Calculated properties

Within GGA-PBE, RuSnS4 (Cmmm) is found to have a density of electronic states g(E) within roughly 0.2 eV on either side of the Fermi level of 0.626 states/eV per atom.